Computed values

* tungsten nickel gallium carbide W4NiGaC2 (#187): DFT-PBEsol (remark: doubtful: the average over energy may be far from the value at the Fermi level itself, and can even change the other way) near-Fermi-level density of states (DOS, window half-width ≈ 0.2 eV) 0.685 states/eV per atom
* Zn4SSe3 (#156), -1.5% equibiaxial strain in (0001): GW (G₀W₀@HSE06) calculated E_g (direct) 3.041 eV
* intermetallic Pt3Ag (#139): HISS calculated energy gap 0.00 eV
* lanthanum rhodium phosphide LaRhP (#109): DFT-PBEsol E_form -1.29 eV per atom
* KGeSb (#156): GW (G₀W₀@r²SCAN) calculated energy gap 0.67 eV
* sodium indium selenide NaInSe2 (#164), -2% equibiaxial strain in (0001): DFT-r2SCAN static ε_r 14.2
* Al6N4PAs (#156): DFT-HSE06 calculated energy gap 0.00 eV
* WMo5 (Cmmm): DFT-HSE06 (remark: doubtful: the k-mesh, or the interpolation on it, may be too coarse) near-Fermi-level density of states (DOS, window half-width ≈ 0.2 eV) 0.434 states/eV per atom